With DFT (r2SCAN), we obtain for zinc substituted for nickel at the (011) twin boundary in MnP-structured NiSi (segregant areal density 1.51 nm^-2) a shortest Zn–Si interatomic distance of 2.45 Å, a shortest Zn–Ni interatomic distance of 2.55 Å, a q_Bader(Zn solute) of 0.22 e and a normal expansion relative to the clean grain boundary of 0.09 Å.